Simulation summary

Compound & Symmetry & System & Functional & Remark & Result \\
\hline
tetragonal Sr₂Ni₃ZnGa₄ & P4̄m2 & - & AM05 & - & density of electronic states g(E) within roughly 0.2 eV on either side of the Fermi level 0.662 states/eV per atom \\
orthorhombic CdZn₅ & Cmmm & - & r2SCAN & - & density of electronic states g(E) within roughly 0.2 eV on either side of the Fermi level 0.292 states/eV per atom \\
tetragonal TaPd₅Si & P4/mmm & - & PBEsol & - & density of electronic states g(E) within roughly 0.2 eV on either side of the Fermi level 0.726 states/eV per atom; GH 59.94 GPa; Young's modulus (Voigt–Reuss–Hill average) 164.2 GPa; elastic tensor component C11 268.3 GPa; elastic tensor component C12 201.2 GPa; elastic tensor component C13 164.2 GPa \\
cubic Hf₃Sn & Pm3̄n & - & OFR2 & - & density of electronic states g(E) within roughly 0.2 eV on either side of the Fermi level 1.198 states/eV per atom \\
Cr2Co3Ir3 & Fmmm & - & SOGGA & doubtful & density of electronic states g(E) within roughly 0.2 eV on either side of the Fermi level 1.000 states/eV per atom; spin polarisation in the vicinity of the Fermi level 24.98 %; max. atomic spin moment ms 1.513 μB \\
Ta2VWN4 & P3m1 & -2.4% biaxial strain in the (0001) plane & r²SCAN+rVV10 & - & density of electronic states g(E) within roughly 0.2 eV on either side of the Fermi level 0.225 states/eV per atom \\
tetragonal Sr₄Au₃Sb & I4/mmm & +1% equibiaxial strain in (001) & r2SCAN & - & density of electronic states g(E) within roughly 0.2 eV on either side of the Fermi level 0.535 states/eV per atom; strain energy per atom 1.450 meV/atom; ⟨σ∥⟩ (tension positive) 0.753 GPa \\
Pd3Cu7 & C2/m & -1.2% uniaxial strain along [001] & LDA & - & density of electronic states g(E) within roughly 0.2 eV on either side of the Fermi level 0.311 states/eV per atom \\
tetragonal VRh₂ & I4/mmm & - & r2SCAN & - & density of electronic states g(E) within roughly 0.2 eV on either side of the Fermi level 1.084 states/eV per atom; average Fermi velocity 4.155 10⁵ m/s; GH 92.67 GPa; Young's modulus (Voigt–Reuss–Hill average) 247.5 GPa; elastic tensor component C11 422.6 GPa; elastic tensor component C12 108.9 GPa \\
CrFeH & Pmma & - & HSE06 & - & density of electronic states g(E) within roughly 0.2 eV on either side of the Fermi level 0.489 states/eV per atom \\
orthorhombic Ni₅Ag₃ & Cmmm & with the lattice vectors of Ni₅Cu₃ & r2SCAN & - & density of electronic states g(E) within roughly 0.2 eV on either side of the Fermi level 0.812 states/eV per atom; spin polarisation in the vicinity of the Fermi level -64.18 %; max. atomic spin moment ms 0.553 μB \\
tetragonal Pd₆NiBi & P4/mmm & [001] axis strained uniaxially by -2% & PBEsol & - & density of electronic states g(E) within roughly 0.2 eV on either side of the Fermi level 1.402 states/eV per atom; spin polarisation in the vicinity of the Fermi level -40.12 %; max. atomic spin moment ms 0.655 μB; MAE (positive for easy axis) -0.071 meV/atom; MCA energy density (+ easy axis, − easy plane) -0.751 MJ/m³; orbital moment of the most magnetic element 0.089 μB \\
tetragonal BaPt₂P & I4₁/amd & +3% equibiaxial strain in (110) & r²SCAN+SOC & - & density of electronic states g(E) within roughly 0.2 eV on either side of the Fermi level 0.319 states/eV per atom \\
tetragonal HfTiZr₄Si₄ & P4/m & +2% equibiaxial strain in (001) & r2SCAN & - & density of electronic states g(E) within roughly 0.2 eV on either side of the Fermi level 0.827 states/eV per atom; strain energy per atom 11.49 meV/atom; ⟨σ∥⟩ (tension positive) 4.755 GPa \\
tetragonal TiIn & P4/mmm & - & WC & - & density of electronic states g(E) within roughly 0.2 eV on either side of the Fermi level 1.307 states/eV per atom; average Fermi velocity 2.705 10⁵ m/s \\
tetragonal HfTe & P4/nmm & +3.6% equibiaxial strain in (001) & rVV10 & - & density of electronic states g(E) within roughly 0.2 eV on either side of the Fermi level 0.667 states/eV per atom; average Fermi velocity 2.987 10⁵ m/s; strain energy per atom 37.89 meV/atom; ⟨σ∥⟩ (tension positive) 6.185 GPa \\
Zr4Li & C2/m & - & SOGGA & - & density of electronic states g(E) within roughly 0.2 eV on either side of the Fermi level 1.046 states/eV per atom \\
Hf3Ga2 & P4/mbm & on the lattice of Hf3Si2 & HSE06 & - & density of electronic states g(E) within roughly 0.2 eV on either side of the Fermi level 0.824 states/eV per atom \\
rhombohedral CuInSn₂O₆ & R3 & [112̄0] axis strained uniaxially by -1% & PBEsol & doubtful: the average over energy may be far from the value at the Fermi level itself, and can even change the other way & density of electronic states g(E) within roughly 0.2 eV on either side of the Fermi level 0.683 states/eV per atom \\
tetragonal CuSiP₂ & I4̄2d & uniaxial [100] strain of -3.6%, laterally clamped & PBEsol & - & density of electronic states g(E) within roughly 0.2 eV on either side of the Fermi level 0.489 states/eV per atom; strain energy per atom 7.414 meV/atom; uniaxial stress (tension positive) -3.783 GPa \\
Mg5CuIn & P4/mmm & - & GAM & - & density of electronic states g(E) within roughly 0.2 eV on either side of the Fermi level 0.359 states/eV per atom \\
orthorhombic Mg₄La₂PtAg & Amm2 & - & WC & - & density of electronic states g(E) within roughly 0.2 eV on either side of the Fermi level 0.589 states/eV per atom \\
TiTaRu3Al3 & Pmm2 & - & PBEsol & - & density of electronic states g(E) within roughly 0.2 eV on either side of the Fermi level 0.675 states/eV per atom \\
In3BN4 & P-6m2 & - & r2SCAN & - & density of electronic states g(E) within roughly 0.2 eV on either side of the Fermi level 0.188 states/eV per atom \\